{"compound": "orthorhombic magnesium zinc oxide (MgZnO₂)", "space_group": "Pmc2₁", "system": "iridium on the magnesium site (Ir_Mg), ordered alloy", "method": "r²SCAN", "minimum Ir–O interatomic distance in charge state +3 [Å]": 1.87, "Ir off-site displacement, q = +3 [Å]": 0.37, "minimum Ir–O interatomic distance in charge state +2 [Å]": 1.96, "Ir off-site displacement, q = +2 [Å]": 0.41, "minimum Ir–O interatomic distance in charge state +1 [Å]": 2.03, "Ir off-site displacement, q = +1 [Å]": 0.42}